Simulation summary

At the HSE06 level, paired Nb_W and Cl_S substitutionals at adjacent sites in free-standing monolayer 2H-WS2 (remark: not checked against measurements) shows a formation energy when neutral (from bcc Nb, Cl2 gas, bcc W and α-S) of -0.91 eV.